Simulation summary

Ca2Zn2Bi3 in P-1, neutral bismuth self-interstitial, 28 atoms per supercell, pure elements as reference by r2SCAN+rVV10 → energy of formation 1.9 eV
ordered Sn0.25Ge0.625Si0.125 in Pm, neutral missing tin atom (next to 2 Ge and 2 Si), 32 atoms per supercell, pure elements as reference by PET-OMAD-S (machine-learned potential) → energy of formation 2.7 eV
Pd3Al in I4/mcm, neutral missing aluminum atom, 32-atom supercell, Al-rich conditions by PET-MAD-S 1.6 (machine-learned potential) → energy of formation 3.6 eV
MnCo3Ga2 in Cmmm, neutral gallium on the manganese site, 24 atoms per supercell, pure elements as reference by r2SCAN+rVV10 (remark: doubtful: it includes the strain energy of another functional's geometry) → energy of formation 0.0 eV